Calculated properties

GFN1-xTB (tight binding) predicts that a neutral sulfur self-interstitial (S<sub>i</sub>) in trigonal Pt<sub>2</sub>SSe<sub>3</sub> (space group P-3m1) (36-atom supercell) has a density of states within about 0.4 eV of the Fermi energy of 0.344 states/eV per atom. GGA-PBEsol predicts that monoclinic Mg<sub>4</sub>O<sub>8</sub>TiZr (space group C2/m) has a cell parameter a of 10.50 angstrom, a b lattice parameter of 5.991 angstrom and a unit-cell parameter c of 6.133 angstrom. DFT-LDA gives Pt substituting for Ti in Sr2TiFeO6 (space group P4/mmm) (1 in 4) a density of states within about 0.4 eV of the Fermi energy of 0.176 states/eV per atom, a spin polarization near the Fermi level of -35.37 % and a largest on-site spin moment of 2.922 μ_B. GGA-PBE gives a neutral silicon vacancy (V<sub>Si</sub>) (site 2 of 2) in rhombohedral Ge<sub>5</sub>Si (space group R3) (24-atom supercell) an average outward displacement of the defect's nearest neighbors of -0.303 angstrom and a largest host-atom relaxation distance of 0.457 angstrom. GGA-PBEsol predicts that the (110) facet of NTi (slab thickness = 7.4 Å) has a density of states within about 0.2 eV of the Fermi energy of 0.499 states/eV per atom. GGA-PBE predicts that a neutral Ta vacancy (site 1 of 3) in ZrTa5C6 (space group P-3m1) (36-atom cell) has a density of states within about 0.4 eV of the Fermi energy of 0.284 states/eV per atom. GGA-PBEsol predicts that the (100) facet of monoclinic Cu<sub>2</sub>Pt (space group C2/m) (slab thickness = 15.8 Å) has a calculated electronic band gap of 0.00 eV. GGA-PBEsol gives N substituting for C in ScAlCO (space group R-3m) (1 in 8) a calculated largest energy gap near the Fermi level of 0.442 eV and a calculated HOMO-LUMO energy gap ΔE<sub>HL</sub> of 0.000 eV.